{"formula": "Ba2CoIn", "sg": "R3m", "xc": "PET-OMat-S (machine-learned potential)", "elastic constant C11 [GPa]": 25.24, "elastic constant C12 [GPa]": 18.12, "elastic constant C13 [GPa]": 0.26, "elastic constant C33 [GPa]": -0.36, "elastic constant C44 [GPa]": -0.13}
{"formula": "LaCo2Si2", "sg": "Fmmm", "xc": "PBEsol+DMFT", "largest lasting moment of a d shell in the paramagnet [μB]": 0.191, "largest instantaneous moment of a d shell [μB]": 1.394, "mass enhancement of the quasiparticles": 1.274}
{"formula": "B20 RuGe", "case": "+2% [111] uniaxial strain, lateral dimensions fixed", "xc": "BEEF-vdW", "remark": "without LO-TO splitting", "highest zone-center phonon frequency [cm⁻¹]": 282}
{"formula": "HfTiB4", "sg": "P6/mmm", "xc": "mBEEF", "formation energy [eV per atom]": -1.03}